{"compound": "an isolated pair of neutral Ag and Hf atoms", "system": "lowest electronic state found, relative to the separate atoms", "method": "scalar-relativistic LDA", "remark": "not checked against measurements; lacks spin-orbit coupling, which matters here", "E_int at R = 1.8 Å [eV]": 4.422, "E_int at R = 2 Å [eV]": 0.368, "E_int at R = 2.2 Å [eV]": -1.385, "E_int at R = 2.4 Å [eV]": -2.044}
{"compound": "GaAs (gallium arsenide)", "space_group": "F-43m", "system": "under a constant hydrostatic pressure of 8 GPa, in tension along [111], other stresses relaxed, stress and strain counted from the hydrostatic state", "method": "r2SCAN", "minimum phonon frequency over q-points commensurate with a small supercell at a tensile strain of 17.5% (excluding acoustic modes at Γ, imaginary given as negative) [THz]": 2.00}
{"compound": "the reaction Ni(iPr-amd)2* → Ni(CH3CH(CH3)NC(CH2)NCH(CH3)CH3)(iPr-amd)* + H* on Ni/Si-terminated NiSi(111) precovered with 2.6 Si per nm²", "system": "1.54 nm² cell, iPr-amd: N,N'-diisopropylacetamidinate", "method": "harmonic transition-state theory on r2SCAN+rVV10//rev-vdW-DF2", "remark": "the same calculation in rev-vdW-DF2 missed its lab check on clean surfaces' barriers; the surface itself rearranges; the layer rearranges into a higher form than its reference, and a lower one may exist; may be too fast, as any rise to the separated fragments isn't counted", "log10 k_fwd (s⁻¹) at 200 °C": -12.6, "log10 k_fwd (s⁻¹) at 300 °C": -8.2, "log10 k_fwd (s⁻¹) at 400 °C": -5.1}
{"compound": "low-density a-InGaZnO4 model with ρ = 4.75 g·cm⁻³", "system": "O atom (bonded to 2 In and 2 Zn; 3.31 Å from the defect) at interstitial H (charge +1; as a hydroxyl; nearest metals Zn at 2.4 Å, In at 2.5 Å, Zn at 2.8 Å, Zn at 2.9 Å and Ga at 3.2 Å)", "method": "LAK on r2SCAN geometries", "remark": "such values missed their lab check; a learned potential made the glass; includes a lasting rearrangement of the glass", "¹⁷O quadrupolar coupling constant C_Q [MHz]": -2.60}
{"compound": "product-side complex on the gas-phase ligand-exchange pathway from Ga(C2H5)3 + BH3 to GaH(C2H5)2 + BH2CH2CH3", "system": "singlet", "method": "ωB97X-D3(BJ)", "ΔS with respect to the free reactants at 298 K and 1 bar [J/(mol K)]": -155.0, "d(Ga–B) of the additional bond between the reactants [Å]": 2.22, "Ga-B Mayer bond order (extra bond between the reactants)": 0.34, "d(Ga–H) of the additional bond between the reactants [Å]": 1.79, "Ga-H Mayer bond order (extra bond between the reactants)": 0.42, "net Hirshfeld charge on the first reactant moiety [e]": 0.18}
{"compound": "amorphous indium gallium zinc oxide with an atomic ratio of In:Ga:Zn = 1:3:2", "system": "O atom (bonded to 1 In, 1 Ga and 1 Zn; 2.99 Å from the defect) at an O vacancy (charge 0; the missing O was bonded to 2 In, 1 Ga and 1 Zn; nearest metals In at 1.4 Å, Ga at 1.6 Å, In at 2.5 Å, Zn at 2.6 Å and Ga at 3.7 Å)", "method": "r2SCAN", "remark": "not checked against measurements; a learned potential made the glass; with the core hole its sign may differ", "ΔE_B(O 1s, initial state) with respect to the pristine-film O average [eV]": -0.04, "initial-state O 1s core-level binding energy shift relative to the same atom in the defect-free structure [eV]": 0.02}
{"compound": "a 3-atom Ir cluster on α-cristobalite SiO2(101) with 4.9 Si-H per nm²", "system": "lowest form found, including any reaction with the surface", "method": "rev-vdW-DF2", "remark": "the same calculation in r2SCAN+rVV10 missed its lab check; it reacts with the surface, and a lower structure may well be missing", "E/atom above the bulk metal [eV]": 2.48, "E_bind per atom, free-atom reference (positive = stable) [eV]": 5.23}
{"compound": "hydroxylated monoclinic HfO2(001), with 7.6 bridging OH per nm²", "system": "etch step HBr(g) → Br (on 1 Hf) + H (on 1 O) (HBr splitting its H-Br bond, starting over Hf and O), 1.06 nm² cell", "method": "rev-vdW-DF2//r2SCAN+rVV10", "remark": "not checked against measurements", "reaction energy from the separated reactants to the product [eV]": -1.39}
{"compound": "a-Si4O5N2", "system": "one triplet O2 molecule, at one cell's lowest site, centred 2.69 Å from the nearest atom of the undisturbed glass, closest contact O to O 2.77 Å", "method": "PBE0-D3(BJ) on r2SCAN+rVV10 geometries", "remark": "not checked against measurements; a learned potential made the glass; the search can miss sites where the gas takes an electron or reacts", "solution energy (relative to the free gas, negative if bound) [eV]": -0.08}
{"compound": "polar orthorhombic (Pca21) Hf0.5Zr0.5O2 with Gd on 12.5% of the cation sites, Ti on 6.25% of the cation sites and compensating vacancies on 3.12% of the O sites", "system": "stress-free, one quasi-random Hf13Zr13Gd4Ti2O62 cell, single domain, axis 1 the long one and 3 along the polarization as counted from fluorite", "method": "r2SCAN+rVV10", "remark": "not checked against measurements; the polar phase is strongly distorted", "C44 [GPa]": 74, "C55 [GPa]": 66, "C66 [GPa]": 85}
{"compound": "gaseous C5Me5", "system": "name: pentamethylcyclopentadienyl radical", "method": "binary-encounter-Bethe (BEB) theory on Hartree-Fock orbitals with an ωB97M-V threshold", "remark": "not checked against measurements", "incident electron energy at maximum ionization cross section [eV]": 74}
{"compound": "clean (001) face of TiSi2 in the C54 structure", "system": "surface Ti atom (bonded to H and 8 Si, and to S of the adsorbate; level with the adsorbate-free surface's top heavy atom) beside reacted H2S (split into SH (on Si and Ti) and H (on Si and Ti)), coverage 0.64 per nm²", "method": "r2SCAN ΔSCF on r2SCAN+rVV10 geometries", "remark": "its lab check passed, but had no case like this; the thin slab distorts; the surface is metastable, as it has a lower form; its calibration, in a metal, may not carry over; other products may be lower", "binding energy of the Ti 2p3/2 photoemission line (zero at the Fermi level, calibrated using one measured line) [eV]": 453.98}